{"formula": "Mg impurity at the Sigma 11 (332) symmetric tilt boundary about [1-10] in fcc Cu", "case": "Cu substitutional site, 1.1 Å off the boundary plane, 1 solute/1.20 nm²", "xc": "DFT-r2SCAN", "remark": "this method missed its lab check", "solute binding energy relative to a substitutional site in bulk Cu, negative if bound [eV]": -0.32}